DFT results

Within r2SCAN, Ni8Cu3ZnGa2Ge5 (space group No. 38) (slab: large) (remark: +0.08 eV on another face) is found to have a *CH3 adsorption energy ΔE from r2SCAN of 0.75 eV.